formula  symmetry  method  result  measured
cadmium(II) telluride (CdTe)  -  DFT (PBEsol)  effective mass of electrons 0.05 m_0  electron mass 0.096 m_e (cubic)
Li2CaGeO4  I-42m  HSE06@PBE  calculated bandgap 6.1 eV  -
ordered In0.5Ga0.5P  No. 156  LAK  calculated bandgap 1.3 eV  In0.5Ga0.5P (alloy, F-43m): band gap 1.9 eV (298 K, direct, random alloy (disordered Ga/In))
InKSe2  No. 140  DFT (PBEsol)  elastic stiffness coefficient c13 8.62 GPa; elastic stiffness coefficient c33 75.71 GPa; elastic stiffness coefficient c44 10.13 GPa; Poisson's ratio (Voigt–Reuss–Hill average) 0.254; aggregate compressional wave velocity VP 2.983 km/s; transverse acoustic velocity vT in polycrystalline form 1.714 km/s  -